DFT results

We ran r2SCAN on In_Si at the NiSi(212)/Si(001) interface (sheet concentration of 0.56×10¹⁴ atoms/cm²) (remark: an idealized interface; this method failed its lab check) and found that its change in n-type Schottky barrier height (doped − undoped) is -0.02 eV. We ran r2SCAN+rVV10 on orthorhombic Bi2S3(100) covered by CsCl-type HoHg(100) and found that its shortest nearest-neighbor distance across the interface is 2.67 angstrom and its interfacial dipole is 0.08 eV.